DFT results

Pb3GeSi6 [R3m, No. 160] by optB88-vdW -> formation energy 0.39 eV per atom
RbMg4P2As [P4/mmm, No. 123] by DFT-PBEsol -> formation energy -0.63 eV per atom
PbGeP2 [I-42d] by MS2 (remark: doubtful: it includes the strain energy of another functional's geometry) -> formation energy 0.13 eV per atom
HfS2 [Fd-3m] by DFT-PBEsol -> formation energy -1.60 eV per atom
HfW3C2As2 [P3m1, No. 156] by OFR2 (remark: doubtful: it includes the strain energy of another functional's geometry) -> formation energy -0.20 eV per atom
InGa2P2Sb [Cm, No. 8] by DFT-PBEsol -> formation energy -0.16 eV per atom
Sc2ZrSe4 [Cmmm, No. 65] by DFT (r2SCAN) -> formation energy -1.82 eV per atom
ScGaSb2S6 [Pm] by DFT (r2SCAN) (remark: doubtful: it relaxed to a cell whose proportions differ from the given one's by over 8%) -> formation energy -0.85 eV per atom
ScNbCo4 [F-43m, No. 216] by SCAN (remark: doubtful: it includes the strain energy of another functional's geometry) -> formation energy -0.11 eV per atom
K3Au2I [P4/mmm] by rSCAN (remark: doubtful: it includes the strain energy of another functional's geometry) -> formation energy -0.75 eV per atom
Ag2SrI4 [C2/m, No. 12] by hybrid DFT (HSE06) (remark: doubtful: it includes the strain energy of another functional's geometry) -> formation energy -1.10 eV per atom
LaAuZnGa2 [I-4m2, No. 119] by DFT-PBEsol -> formation energy -0.63 eV per atom
Mg3CdO4 [R-3m, No. 166] by DFT-PBEsol -> formation energy -2.32 eV per atom
InAuNiSn [P3m1] by SCAN -> formation energy -0.27 eV per atom
Ag3AuS2 [R32, No. 155] by DFT (r2SCAN) -> formation energy -0.12 eV per atom
Bi2ScAlO6 [R3, No. 146] by hybrid DFT (HSE06) -> formation energy -2.23 eV per atom
TiNbGaC [P-3m1] by PET-OMat-S (machine-learned potential) -> formation energy -0.67 eV per atom
post-aragonite SrCO3 [Pmmn] by DFT (LDA) (remark: doubtful: it includes the strain energy of another functional's geometry) -> formation energy -2.52 eV per atom [observed: SrCO3 (Pnma): formation enthalpy -1218.4 kJ/mol (298 K)]
Rb2Zn2PAs [P-6m2, No. 187] by DFT (r2SCAN) -> formation energy -0.56 eV per atom
Cd3HgZn3Te7 [R3m, No. 160] by DFT-PBEsol -> formation energy -0.34 eV per atom
CaAuZn2Ge [I4mm] by vdW-DF-C09 -> formation energy -0.45 eV per atom
YRhP [P-62m, No. 189] by r2SCAN+SOC -> formation energy -1.35 eV per atom
ZnVF6 [R-3m, No. 166] by WC (remark: doubtful: it includes the strain energy of another functional's geometry) -> formation energy -2.25 eV per atom
YPtGe3 [I4mm] by MS2 (remark: doubtful: it includes the strain energy of another functional's geometry) -> formation energy -0.65 eV per atom